With RPBE//rev-vdW-DF2, we obtain for CH$_{3}$CH$_{2}$OH(ads) → CH$_{3}$CHOH(ads) + H(ads) on chd-precovered (1.9 nm⁻²) Ru(0001) (1.59 nm² cell, chd: 1,3-cyclohexadiene) (remark: any barrier to entering the layer is left out) a saddle-point energy with respect to the gaseous reactant of 1.19 eV.

Calculations on the bond-breaking step Ir(CH$_{2}$CHCH$_{2}$)(CO)$_{3}$* → Ir(CH$_{2}$CCH$_{2}$)(CO)$_{3}$* + H* on oxygen-precovered iridium (111), 7.4 O nm⁻² (A = 1.61 nm²) with rev-vdW-DF2 (remark: this method missed its lab check on clean surfaces' barriers; the barrier may be far too high, as the path may not begin at the reactant's lowest pose) yield a saddle-point energy with respect to the gaseous reactant of -1.76 eV and a ΔE$_{a}$,app (covered − clean), with gas-phase reference states of 1.71 eV.

With rev-vdW-DF2, we obtain for Mo(C$_{6}$H$_{6}$)$_{2}$* → Mo(cyclo[CCHCHCHCHCH])(C$_{6}$H$_{6}$)* + H* on NH-precovered Mo(321) (10.8 NH/nm²) (A = 1.67 nm²) (remark: this method missed its lab check on clean surfaces' barriers) a saddle-point energy with respect to the gaseous reactant of 0.06 eV.

With optB88-vdW//rev-vdW-DF2, we obtain for RhCl(PF3)2* → Rh(PF3)2* + Cl* on Rh(211) with 5.6 × 10¹⁴ Cl atoms/cm² present beforehand (1.78 nm² cell) (remark: the same calculation in rev-vdW-DF2 missed its lab check on clean surfaces' barriers; the saddle has no imaginary mode on a rigid slab) a saddle-point energy with respect to the gaseous reactant of -2.74 eV.